First-principles data

An H atom (neighbours Zn at 1.67 Å (which has 4 O), Zn at 1.72 Å (4 O); nearest O at 2.24 and 2.48 Å) with the most spin in its sphere at interstitial H (charge 0; as H on metal; nearest metals Zn at 1.7 Å, Zn at 1.7 Å, Ga at 3.0 Å, Zn at 3.3 Å and In at 3.4 Å) in InGaZnO4 in a low-density amorphous state at 5.53 g/cm³ was studied in HSE06 on r²SCAN geometries (remark: a learned potential made the glass; the structure isn't a minimum in HSE06; this form is never the stable one in HSE06), where its isotropic hyperfine coupling a_iso(¹H) equals 735 MHz, its smallest-magnitude principal value of the ¹H hyperfine tensor equals 733 MHz, its intermediate-magnitude principal value of the ¹H hyperfine tensor equals 735 MHz and its principal hyperfine parameter Aii of ¹H (largest in magnitude) equals 737 MHz.